formula & symmetry & system & theory & remark & result \\
\hline
ZnSe & - & complex formed by a Se monovacancy and substitutional In on the Zn site, energetically preferred configuration in each charge state & HSE06 & the pair may not be bound; not checked against measurements & relaxation volume (charge +3, Fermi level at the valence band top) 41.2 Å³; relaxation volume (charge +3, Fermi level at the conduction band bottom) 75.9 Å³; slope of the formation energy with tensile biaxial strain in the (001) plane (charge +3, Fermi level at the valence band top) -136 meV/%; slope of the formation energy with tensile strain under uniaxial stress along [110] (charge +3, Fermi level at the valence band top, minimum over orientations) -69 meV/%; slope of the formation energy with tensile strain under uniaxial stress along [110] (charge +3, Fermi level at the valence band top, maximum over orientations) -67 meV/% \\
zircon-type HfSiO4 & - & complex formed by an O monovacancy and substitutional Ti on the Hf site, energetically preferred configuration in each charge state & HSE06 & not checked against measurements & relaxation volume (charge 0) -9.9 Å³; slope of the formation energy with tensile biaxial strain in the (001) plane (charge 0) 174 meV/%; slope of the formation energy with tensile strain under uniaxial stress along [100] (charge 0, minimum over orientations) 74 meV/%; slope of the formation energy with tensile strain under uniaxial stress along [100] (charge 0, maximum over orientations) 91 meV/% \\
CaSi2 & R-3m, no. 166 & rearranged defect that started as C on the Ca site & r2SCAN & a host atom left its site as it relaxed & relaxation volume (192-site supercell) -5.0 Å³; distance from the defect atom to the nearest Si atom 1.76 Å; distance from the C defect atom to the center of the site where it began 1.84 Å; Bader charge of the C defect atom -2.48 e \\
alpha-Al2O3 & R-3c & La on Al's site next to Mg on Al's site, in its lowest form at each charge & HSE06 & not checked against measurements & relaxation volume (charge -1, Fermi level at the valence band top) 21.9 Å³; relaxation volume (charge -1, Fermi level at the conduction band bottom) 13.7 Å³; slope of the formation energy with tensile biaxial strain in the (001) plane (charge -1, Fermi level at the valence band top) -813 meV/%; slope of the formation energy with tensile strain under uniaxial stress along [100] (charge -1, Fermi level at the valence band top, minimum over orientations) -301 meV/%; slope of the formation energy with tensile strain under uniaxial stress along [100] (charge -1, Fermi level at the valence band top, maximum over orientations) -273 meV/% \\
low quartz (SiO2) & - & complex formed by substitutional Mg on the Si site and substitutional Mg on the Si site, energetically preferred configuration in each charge state & DD-r²SCAN & depends on the cell's size; not checked against measurements & relaxation volume (charge 0) 21.3 Å³; slope of the formation energy with tensile biaxial strain in the (001) plane (charge 0) -79 meV/%; slope of the formation energy with tensile strain under uniaxial stress along [100] (charge 0, minimum over orientations) -85 meV/%; slope of the formation energy with tensile strain under uniaxial stress along [100] (charge 0, maximum over orientations) 46 meV/% \\
MoN & Pnma, no. 62 & Cl bound to the Mo vacancy, Cl with 5 Mo and 6 N neighbors, host N shifted to off-lattice positions & r2SCAN & rough, from a coarse k-mesh & relaxation volume 12.5 Å³ \\
ordered Hf0.5Zr0.5O2 & Pc, no. 7 & complex formed by substitutional Ta on the Hf site and substitutional Sr on the Hf site, chemically ordered alloy, most stable configuration at every charge state & r2SCAN & not checked against measurements & relaxation volume (charge -2, Fermi level at the valence band top) 13.6 Å³; relaxation volume (charge -2, Fermi level at the conduction band bottom) 9.4 Å³ \\
monoclinic HfO2 & P21/c, no. 14 & Ni interstitial defect, energetically preferred configuration in each charge state & DD-r²SCAN & not checked against measurements & relaxation volume (charge +1, Fermi level at the valence band top) 6.1 Å³; relaxation volume (charge +1, Fermi level at the conduction band bottom) 7.3 Å³ \\
quartz-type GeO2 & - & complex formed by an O monovacancy and substitutional F on the O site, energetically preferred configuration in each charge state & DD-r²SCAN & not checked against measurements & relaxation volume (charge +1, Fermi level at the valence band top) -11.7 Å³; relaxation volume (charge +1, Fermi level at the conduction band bottom) -4.1 Å³; slope of the formation energy with tensile biaxial strain in the (001) plane (charge +1, Fermi level at the valence band top) 51 meV/%; slope of the formation energy with tensile strain under uniaxial stress along [100] (charge +1, Fermi level at the valence band top, minimum over orientations) 5 meV/%; slope of the formation energy with tensile strain under uniaxial stress along [100] (charge +1, Fermi level at the valence band top, maximum over orientations) 40 meV/% \\
MgO & Fm-3m & Na on Mg's site next to Na on Mg's site, in its lowest form at each charge & HSEsol & not checked against measurements & relaxation volume (charge 0) 11.0 Å³ \\
Re & P63/mmc, no. 194 & interstitial F (F_i) diffusion, highest TS for [001] diffusion, F–Re coordination number 3 & r2SCAN & rough, from a coarse k-mesh & relaxation volume 11.5 Å³ \\
4H-SiC & P63mc, no. 186 & complex formed by substitutional P on the C site and substitutional Be on the Si site, energetically preferred configuration in each charge state & HSE06 & the spin is unsure; not checked against measurements & relaxation volume (charge +1, Fermi level at the valence band top) 6.4 Å³; relaxation volume (charge +1, Fermi level at the conduction band bottom) 6.8 Å³; slope of the formation energy with tensile biaxial strain in the (001) plane (charge +1, Fermi level at the valence band top) -131 meV/%; slope of the formation energy with tensile strain under uniaxial stress along [100] (charge +1, Fermi level at the valence band top, minimum over orientations) -151 meV/%; slope of the formation energy with tensile strain under uniaxial stress along [100] (charge +1, Fermi level at the valence band top, maximum over orientations) -2 meV/% \\
AlN & - & complex formed by substitutional S on the N site and substitutional C on the N site, energetically preferred configuration in each charge state & r2SCAN & the pair may not be bound; not checked against measurements & relaxation volume (charge +2, Fermi level at the valence band top) 14.3 Å³; relaxation volume (charge +2, Fermi level at the conduction band bottom) 27.8 Å³; slope of the formation energy with tensile biaxial strain in the (001) plane (charge +2, Fermi level at the valence band top) -221 meV/%; slope of the formation energy with tensile strain under uniaxial stress along [100] (charge +2, Fermi level at the valence band top, minimum over orientations) -100 meV/%; slope of the formation energy with tensile strain under uniaxial stress along [100] (charge +2, Fermi level at the valence band top, maximum over orientations) -68 meV/% \\
rutile SnO2 & - & Fe interstitial defect, at the energy minimum of the migration path & HSE06 & not checked against measurements & relaxation volume (charge +3, Fermi level at the valence band top) 10.9 Å³; relaxation volume (charge +3, Fermi level at the conduction band bottom) 37.4 Å³ \\
ZnO & - & complex formed by substitutional Na on the Zn site and substitutional Cu on the Zn site, energetically preferred configuration in each charge state & HSE06 & not checked against measurements & relaxation volume (charge 0) 4.5 Å³; slope of the formation energy with tensile biaxial strain in the (001) plane (charge 0) -51 meV/%; slope of the formation energy with tensile strain under uniaxial stress along [100] (charge 0, minimum over orientations) -22 meV/%; slope of the formation energy with tensile strain under uniaxial stress along [100] (charge 0, maximum over orientations) 0 meV/% \\
monoclinic ZrO2 & P21/c & Sr on Zr's site next to a vacancy of O, in its lowest form at each charge & DD-r²SCAN & not checked against measurements & relaxation volume (charge -2, Fermi level at the valence band top) 10.6 Å³; relaxation volume (charge -2, Fermi level at the conduction band bottom) 10.0 Å³; slope of the formation energy with tensile biaxial strain in the (001) plane (charge -2, Fermi level at the valence band top) -258 meV/%; slope of the formation energy with tensile strain under uniaxial stress along [100] (charge -2, Fermi level at the valence band top) -115 meV/% \\